Simulation summary

With r2SCAN+rVV10, we obtain for Sn$_2$SeS$_3$ (R$\bar{3}$m, no. 166) an energy above the hull (EAH) of 8 meV per atom, a cohesive energy E$_c$ of 3.64 eV per atom, a density of 4.71 g/cm3 and a formation energy per atom including spin-orbit coupling of -0.489 eV per atom.

Calculations on Ag$_2$ZrTeO$_6$ (R$\bar{3}$, no. 148) with r2SCAN yield an elastic tensor component C$_{15}$ of -2.7 GPa.